[HSE06] diamond cubic silicon, Fe_i–Ge_Si center, charge +1, spin 3/2, about Cs symmetry, nucleus: Si with 4 Si at 2.36 to 2.43 Å and 1 Fe at 2.68 Å, 2.68 Å from the atom with the most spin (remark: the isotropic part lacks core polarization): principal ²⁹Si hyperfine value (smallest in size) = -4.14 MHz, principal ²⁹Si hyperfine value (middle in size) = -4.73 MHz, principal ²⁹Si hyperfine value (largest in size) = -8.25 MHz
[LDA] wurtzite AlN alloyed with Sr and Ge at 4.17% and 4.17% of the cation sites, respectively, stress-free, one quasi-random Al44Sr2Ge2N48 cell, single domain (remark: the same calculation in r2SCAN+rVV10 missed its lab check): piezoelectric constant d33 = 6.3 pm/V, piezoelectric constant d31 = -2.6 pm/V, piezoelectric constant d15 = -4.0 pm/V, piezoelectric constant d33,f of a clamped film (along c) = 4.66 pm/V